Calculated properties

Y₅Si₃ (P6₃/mcm), dilute Ni dopant / r2SCAN meta-GGA / heat of solution of nickel on the silicon sublattice: -0.14 eV / Si-site substitutional solution enthalpy of Ni at solute saturation: 0.64 eV / volume change per Ni atom substituting for Si: -3.4 Å³ / Ni_Si–vacancy binding energy: 0.09 eV